Formula & Case & Theory & Remark & Total infrared stretching intensity after the reaction step, polarised perpendicular to the surface [km/mol] \\
\hline
hydroxylated α-cristobalite SiO$_2$(101) (single silanols, 4.9 OH/nm²) & those unreacted O-H bonds that were held in place (5 per cell) around the step O-H* + InMe3 → O-InMe2* + CH4, simulation cell of 1.6 nm² & finite-field PBEsol & not checked against measurements; the product may have lower forms; each bond is taken as a local mode & 27 \\